Compound	Symmetry	Theory	DOS(E_F) [per eV per atom]
Sc2Al	I4/mmm	r²SCAN	0.94
Cu3Te2S	Cmcm	r²SCAN	0.32